First-principles data

formula  symmetry  case  functional  remark  result
cubic LuPt₂Al  #225  -  LDA (VWN)  -  N(E) within ~0.2 eV of EF 0.431 states/eV per atom; mean Fermi velocity ⟨vF⟩ 8.219 10⁵ m/s
tetragonal Hg₂Be₂S₃Te  #99  -  DFT-HSE06  -  N(E) within ~0.2 eV of EF 0.184 states/eV per atom
hexagonal InAl₂C  #194  under an applied pressure of 4 GPa  OFR2  -  N(E) within ~0.2 eV of EF 0.130 states/eV per atom
La2Pt  R-3m  -  DFT-HSE06  -  N(E) within ~0.2 eV of EF 0.876 states/eV per atom; mean Fermi velocity ⟨vF⟩ 4.655 10⁵ m/s
rhombohedral Y₂IrCu₃  #166  in the Y₂IrNi₃ lattice  DFT (LDA)  -  N(E) within ~0.2 eV of EF 0.590 states/eV per atom
NiZrGeAs  P4/nmm  +0.75% shear strain between [110] and [001]  DFT-r2SCAN  -  N(E) within ~0.2 eV of EF 0.597 states/eV per atom; spin polarisation near the Fermi level -53.66 %; largest local spin magnetic moment μ_spin 0.272 μB
orthorhombic CoNi₃Al₄  #47  biaxially strained by +2% in the (100) plane  LAK  -  N(E) within ~0.2 eV of EF 0.439 states/eV per atom
Pt2CuGa  P4/mmm  -  DFT-r2SCAN  -  N(E) within ~0.2 eV of EF 0.195 states/eV per atom
tetragonal CaScSb₂  #139  -  DFT-HSE06  -  N(E) within ~0.2 eV of EF 0.581 states/eV per atom
tetragonal Pt₄Te  #114  in the Pt₄Se lattice  MS-PBEl  doubtful: the average over energy may be far from the value at the Fermi level itself, and can even change the other way  N(E) within ~0.2 eV of EF 0.366 states/eV per atom
cubic uranium trisilicide  #221  -  DFT-HSE06  -  N(E) within ~0.2 eV of EF 0.535 states/eV per atom; mean Fermi velocity ⟨vF⟩ 5.098 10⁵ m/s
BaAlBr6  Fm-3m  -  rSCAN  -  N(E) within ~0.2 eV of EF 1.345 states/eV per atom
monoclinic Cd₃Sn₂Se₂Te₃  #12  biaxially strained by -1.5% in the (001) plane  r²SCAN+SOC  -  N(E) within ~0.2 eV of EF 0.099 states/eV per atom
monoclinic Sc₄AsTe₄  #12  -  DFT (LDA)  -  N(E) within ~0.2 eV of EF 0.306 states/eV per atom
orthorhombic Ca₂LaPt₂PdCd₃  #38  -  optPBE-vdW  -  N(E) within ~0.2 eV of EF 0.500 states/eV per atom
Nb8Au  I4/mmm  +2% biaxial strain in the (001) plane  HSE12s  -  N(E) within ~0.2 eV of EF 0.739 states/eV per atom; strain energy 11.21 meV per atom; average of the two in-plane principal stresses (tension taken as positive) 4.848 GPa
tetragonal TiCo₄Cu₃  #139  under an applied pressure of 9 GPa  DFT-r2SCAN  doubtful  N(E) within ~0.2 eV of EF 0.501 states/eV per atom; spin polarisation near the Fermi level -44.67 %; largest local spin magnetic moment μ_spin 1.628 μB
cubic potassium hexaboride  #221  -  N12  -  N(E) within ~0.2 eV of EF 0.194 states/eV per atom; Hill-averaged shear modulus GH 106.8 GPa; Hill Young's modulus EH 251.0 GPa; C11 356.9 GPa; C12 14.76 GPa; C44 77.13 GPa
trigonal HfCo₂P₂  #164  -  DFT-HSE06  -  N(E) within ~0.2 eV of EF 0.444 states/eV per atom
NbNi2  Fd-3m  -0.8% biaxial strain in the (001) plane  MN15-L  -  N(E) within ~0.2 eV of EF 1.693 states/eV per atom
tetragonal SrCu₂Ga₂  #129  -  BEEF-vdW  -  N(E) within ~0.2 eV of EF 0.463 states/eV per atom
tetragonal Au₂CuSbS₄  #121  in the Ag₂CuSbS₄ lattice  DFT-PBEsol  -  N(E) within ~0.2 eV of EF 0.431 states/eV per atom
tetragonal LiY₂Cu₂  #127  under an applied pressure of 4 GPa  DFT-PBEsol  doubtful  N(E) within ~0.2 eV of EF 0.763 states/eV per atom
L12 YPd3  Pm-3m  -  DFT-r2SCAN  -  N(E) within ~0.2 eV of EF 0.424 states/eV per atom; mean Fermi velocity ⟨vF⟩ 5.036 10⁵ m/s